Simulation summary

* bilayer BiOCl: r²SCAN+rVV10 work of adhesion 0.403 J/m2, tangential stiffness 35.4 GPa/nm, interlayer gap measured between outermost atom centers 2.23 Å
* Fm-3m NbC(100) on Pm-3m LaSn3(100): r²SCAN+rVV10 interfacial work of separation 1.56 J/m2, closest atomic contact across the interface 2.31 Å, Φ(NbC) − Φ(LaSn3) 0.448 eV
* P42/mnm RuO2(100) on P2/c YTaO4(001), fit 2: r²SCAN+rVV10 (remark: this method failed a lab check: work of separation) interfacial work of separation 2.04 J/m2
* Ag2GeS3(100) (Cmc21) with a SrS(100) (Fm-3m) overlayer: r²SCAN+rVV10 interfacial work of separation 0.452 J/m2, closest atomic contact across the interface 2.49 Å, interface dipole Δ -0.955 eV
* InF3(10-11) (R-3c) with a ScPt(110) (Pm-3m) overlayer: r²SCAN+rVV10 (remark: this method failed a lab check: work of separation) interfacial work of separation 2.78 J/m2
* F-43m CdS(110) on P42/nmc Zn3P2(100), fit 2: r²SCAN+rVV10 interfacial work of separation 1.33 J/m2, closest atomic contact across the interface 2.30 Å, interface dipole Δ -0.0171 eV
* Rh(001)/LaGaO3(120): r²SCAN+rVV10 (remark: this method failed a lab check: a work of adhesion's change between two substrates) interfacial work of separation 1.79 J/m2, work of adhesion (capped at twice the metal surface energy) 1.79 J/m2, Young's contact angle 115 °
* CuInO2(01-12) (R-3m) with a CuI(110) (F-43m) overlayer: r²SCAN+rVV10 interfacial work of separation 0.631 J/m2, closest atomic contact across the interface 2.06 Å, interface dipole Δ 0.333 eV
* Cr(110)/Ta2C(0001): r²SCAN+rVV10 interfacial work of separation 5.35 J/m2, work of adhesion (capped at twice the metal surface energy) 5.35 J/m2, interface distance d_int 2.31 Å
* P42/mnm SnO2(110) on Fm-3m NaCl(110): r²SCAN+rVV10 interfacial work of separation 0.734 J/m2, closest atomic contact across the interface 2.38 Å, interface dipole Δ 1.28 eV
* KCl(110) (Fm-3m) with a MgCl2(0001) (P-3m1) overlayer, coincidence cell 3: r²SCAN+rVV10 interfacial work of separation 0.163 J/m2, closest atomic contact across the interface 3.43 Å, interface dipole Δ -0.167 eV
* Ni(111)/N-terminated MoN(11−20): r²SCAN+rVV10 interfacial work of separation 2.39 J/m2, work of adhesion (capped at twice the metal surface energy) 2.39 J/m2, Young's contact angle 91.9 °, interface distance d_int 0.936 Å
* ZnS(100) (F-43m) with a PdSi(011) (Pnma) overlayer: r²SCAN+rVV10 (remark: this method failed a lab check: work of separation) interfacial work of separation 1.06 J/m2
* Fm-3m Au(111) on P4/mmm TaRu(110): r²SCAN+rVV10 interfacial work of separation 3.44 J/m2, closest atomic contact across the interface 2.67 Å, Φ(Au) − Φ(TaRu) 0.465 eV
* Ba2ZnAs2(110) (Ibam) with a Ba4Sb2O(101) (I4/mmm) overlayer: r²SCAN+rVV10 interfacial work of separation 0.807 J/m2, closest atomic contact across the interface 2.43 Å, interface dipole Δ -0.315 eV
* Fm-3m NdTe(100) on Fm-3m BaS(100): r²SCAN+rVV10 (remark: this method failed a lab check: work of separation) interfacial work of separation 1.01 J/m2